Simulation summary

## addition channel of the gas-phase VOCl₃ + CH₃OH reaction leading to V(CH₃O)(OH)Cl₃
transition-state theory with Eckart tunneling on PBE0-D3(BJ)//ωB97X-D3(BJ) results
remark: not checked against measurements; may be far slower at low pressure
log10 of the high-pressure-limit rate constant (cm³ molecule⁻¹ s⁻¹) at 100 °C: -29.0
log10 of the high-pressure-limit rate constant (cm³ molecule⁻¹ s⁻¹) at 200 °C: -26.0
log10 of the high-pressure-limit rate constant (cm³ molecule⁻¹ s⁻¹) at 300 °C: -24.0
log10 of the high-pressure-limit rate constant (cm³ molecule⁻¹ s⁻¹) at 400 °C: -22.5

## homogeneous gas reaction SiH(CH₃)₃ + OH → Si(CH₃)₃ + H₂O (abstraction route)
transition-state theory with Eckart tunneling on r2SCAN-D4//ωB97X-D3(BJ) results
remark: overstated, as the saddle lies below the reactants
log10 of the high-pressure-limit rate constant (cm³ molecule⁻¹ s⁻¹) at 100 °C: -10.2
log10 of the high-pressure-limit rate constant (cm³ molecule⁻¹ s⁻¹) at 200 °C: -10.4
log10 of the high-pressure-limit rate constant (cm³ molecule⁻¹ s⁻¹) at 300 °C: -10.5
log10 of the high-pressure-limit rate constant (cm³ molecule⁻¹ s⁻¹) at 400 °C: -10.6

## gas-phase ligand exchange SiH2I2 + SiH2Cl2 → SiH2ClI + SiH2ClI
transition-state theory with Eckart tunneling on ωB97M-V//ωB97X-D3(BJ) results
remark: not checked against measurements
log10 of the high-pressure-limit rate constant (cm³ molecule⁻¹ s⁻¹) at 100 °C: -35.9
log10 of the high-pressure-limit rate constant (cm³ molecule⁻¹ s⁻¹) at 200 °C: -31.5
log10 of the high-pressure-limit rate constant (cm³ molecule⁻¹ s⁻¹) at 300 °C: -28.5
log10 of the high-pressure-limit rate constant (cm³ molecule⁻¹ s⁻¹) at 400 °C: -26.4

## vapor-phase conversion of PtCl₂(CO)₂ into PtHCl₃(CO)₂ via HCl oxidative addition
transition-state theory with Eckart tunneling on ωB97M-V//ωB97X-D3(BJ) results
remark: this method missed its lab check on rates; may be far slower at low pressure
log10 of the high-pressure-limit rate constant (cm³ molecule⁻¹ s⁻¹) at 100 °C: -41.3
log10 of the high-pressure-limit rate constant (cm³ molecule⁻¹ s⁻¹) at 200 °C: -35.4
log10 of the high-pressure-limit rate constant (cm³ molecule⁻¹ s⁻¹) at 300 °C: -31.5
log10 of the high-pressure-limit rate constant (cm³ molecule⁻¹ s⁻¹) at 400 °C: -28.7

## gas-phase reaction Si(CH3)3(OCH3) + Si(OH)3(Si(OH)3) → Si(CH3)3(Si(OH)3) + Si(OH)3(OCH3), second reactant: a molecular model of an oxygen vacancy, which is an Si-Si bond; surface modeled: silica
transition-state theory with Eckart tunneling on ωB97M-V//ωB97X-D3(BJ) results
remark: not checked against measurements
log10 of the high-pressure-limit rate constant (cm³ molecule⁻¹ s⁻¹) at 100 °C: -35.5
log10 of the high-pressure-limit rate constant (cm³ molecule⁻¹ s⁻¹) at 200 °C: -31.7
log10 of the high-pressure-limit rate constant (cm³ molecule⁻¹ s⁻¹) at 300 °C: -29.3
log10 of the high-pressure-limit rate constant (cm³ molecule⁻¹ s⁻¹) at 400 °C: -27.5

## gas-phase reaction Ru(C2H5)Cp(CO)2 + cyclo[OSiH2OSiH2] → Ru(OSiH2OSiH2CH2CH3)Cp(CO)2, second reactant: a molecular model of a siloxane ring of two Si; surface modeled: silica
transition-state theory with Eckart tunneling on ωB97M-V//ωB97X-D3(BJ) results
remark: not checked against measurements; part of the path wasn't followed, so the barrier may be higher
log10 of the high-pressure-limit rate constant (cm³ molecule⁻¹ s⁻¹) at 100 °C: -40.0
log10 of the high-pressure-limit rate constant (cm³ molecule⁻¹ s⁻¹) at 200 °C: -34.7
log10 of the high-pressure-limit rate constant (cm³ molecule⁻¹ s⁻¹) at 300 °C: -31.3
log10 of the high-pressure-limit rate constant (cm³ molecule⁻¹ s⁻¹) at 400 °C: -28.9

## the gas-phase silylation SiH2Cl2 + Si2H6 → SiH3SiHCl2 + SiH4
transition-state theory with Eckart tunneling on ωB97M-V//ωB97X-D3(BJ) results
remark: not checked against measurements
log10 of the high-pressure-limit rate constant (cm³ molecule⁻¹ s⁻¹) at 100 °C: -50.1
log10 of the high-pressure-limit rate constant (cm³ molecule⁻¹ s⁻¹) at 200 °C: -42.5
log10 of the high-pressure-limit rate constant (cm³ molecule⁻¹ s⁻¹) at 300 °C: -37.6
log10 of the high-pressure-limit rate constant (cm³ molecule⁻¹ s⁻¹) at 400 °C: -34.1

## homogeneous gas reaction WCl₅ + CH₃ → WCl₄ + CH₃Cl (abstraction route)
transition-state theory with Eckart tunneling on CCSD(T)//ωB97X-D3(BJ) results
remark: not checked against measurements; strong spin-orbit coupling is left out; its basis overbinds saddles with such heavy atoms, so the barrier is probably too low
log10 of the high-pressure-limit rate constant (cm³ molecule⁻¹ s⁻¹) at 100 °C: -14.5
log10 of the high-pressure-limit rate constant (cm³ molecule⁻¹ s⁻¹) at 200 °C: -14.0
log10 of the high-pressure-limit rate constant (cm³ molecule⁻¹ s⁻¹) at 300 °C: -13.6
log10 of the high-pressure-limit rate constant (cm³ molecule⁻¹ s⁻¹) at 400 °C: -13.3

## gas-phase protolysis Ni(acac)2 + HCl → Ni(acac)Cl + Hacac, Hacac: acetylacetone (enol), acac: acetylacetonate
transition-state theory with Eckart tunneling on PW6B95-D3(BJ)//ωB97X-D3(BJ) (ωB97X-V for some structures) results
remark: the same calculation in ωB97M-V missed its lab check on rates; a ground state's spin is unsure; overstated, as the saddle lies below the reactants
log10 of the high-pressure-limit rate constant (cm³ molecule⁻¹ s⁻¹) at 100 °C: -12.2
log10 of the high-pressure-limit rate constant (cm³ molecule⁻¹ s⁻¹) at 200 °C: -12.4
log10 of the high-pressure-limit rate constant (cm³ molecule⁻¹ s⁻¹) at 300 °C: -12.6
log10 of the high-pressure-limit rate constant (cm³ molecule⁻¹ s⁻¹) at 400 °C: -12.6

## gas-phase reaction HfCp2Cl2 + SiH(NH2)3 → HfHCp2Cl + SiCl(NH2)3, second reactant: a molecular model of a hydride on nitride; surface modeled: silicon nitride
transition-state theory with Eckart tunneling on PBE0-D3(BJ)//ωB97X-D3(BJ) results
remark: not checked against measurements
log10 of the high-pressure-limit rate constant (cm³ molecule⁻¹ s⁻¹) at 100 °C: -27.3
log10 of the high-pressure-limit rate constant (cm³ molecule⁻¹ s⁻¹) at 200 °C: -25.0
log10 of the high-pressure-limit rate constant (cm³ molecule⁻¹ s⁻¹) at 300 °C: -23.5
log10 of the high-pressure-limit rate constant (cm³ molecule⁻¹ s⁻¹) at 400 °C: -22.4

## gas-phase reaction HfCl4 + SiF(OSiH3)3 → HfCl3F + SiCl(OSiH3)3, second reactant: a molecular model of a fluoride; surface modeled: silica
transition-state theory with Eckart tunneling on ωB97M-V//ωB97X-D3(BJ) results
remark: not checked against measurements; another of the model's groups binds in the highest saddle, which may lie too low
log10 of the high-pressure-limit rate constant (cm³ molecule⁻¹ s⁻¹) at 100 °C: -22.0
log10 of the high-pressure-limit rate constant (cm³ molecule⁻¹ s⁻¹) at 200 °C: -20.8
log10 of the high-pressure-limit rate constant (cm³ molecule⁻¹ s⁻¹) at 300 °C: -20.0
log10 of the high-pressure-limit rate constant (cm³ molecule⁻¹ s⁻¹) at 400 °C: -19.3

## gas-phase reaction HfCpCl3 + B(OH)(OSiH3)2 → Hf(OB(OSiH3)2)Cl3 + CpH, second reactant: a molecular model of boron's hydroxyl; surface modeled: silica
transition-state theory with Eckart tunneling on PBE0-D3(BJ)//ωB97X-D3(BJ) results
remark: not checked against measurements; another of the model's groups binds in the highest saddle, which may lie too low; part of the path wasn't followed, so the barrier may be higher
log10 of the high-pressure-limit rate constant (cm³ molecule⁻¹ s⁻¹) at 100 °C: -26.3
log10 of the high-pressure-limit rate constant (cm³ molecule⁻¹ s⁻¹) at 200 °C: -24.4
log10 of the high-pressure-limit rate constant (cm³ molecule⁻¹ s⁻¹) at 300 °C: -23.1
log10 of the high-pressure-limit rate constant (cm³ molecule⁻¹ s⁻¹) at 400 °C: -22.1